NaHgF₃ (R3c, rhombohedral) by BLYP+U -> cell volume per atom 16.2 Å³/atom
Mg₂AgGaTe₃Se (P1, triclinic) by DFT-r2SCAN -> cell volume per atom 30.4 Å³/atom
Ir2Pt7 (P-31m) by DFT-PBEsol -> cell volume per atom 14.8 Å³/atom
Ga₇AlTe₂Se₆ (P3m1, trigonal), +1% axial strain in the [1-100] direction by PET-MAD-S 1.6+D3(BJ) (machine-learned potential) -> cell volume per atom 25.9 Å³/atom
LiCd₂InSe₄ (I-42m, tetragonal), (001) plane strained biaxially by -1.5% by PET-OMat-S (machine-learned potential) -> cell volume per atom 28.1 Å³/atom
TaNb₂MoS₈ (Pmm2, orthorhombic) by r2SCAN+D3(BJ) -> cell volume per atom 19.1 Å³/atom
AsCl₅ (C2/m, monoclinic), at 0.5 GPa by r2SCAN+D3(BJ) -> cell volume per atom 25.3 Å³/atom
Rh6Zn3Al2Ga (Cmmm) by DFT-HSE06 -> cell volume per atom 13.3 Å³/atom
CdZn5S4Te2 (R3) by Stillinger-Weber (force field) -> cell volume per atom 23.7 Å³/atom
Ba₄FeRe₂O₁₂ (C2/m, monoclinic) by PBE+U -> cell volume per atom 14.3 Å³/atom
SeO₄ (C2/c, monoclinic) by DFT (LDA) (remark: not the ground state; doubtful: it relaxed to a cell whose proportions differ from the given one's by over 8%) -> cell volume per atom 14.5 Å³/atom
Ti₅Se₆ (R-3m, rhombohedral) by rev-vdW-DF2 -> cell volume per atom 19.0 Å³/atom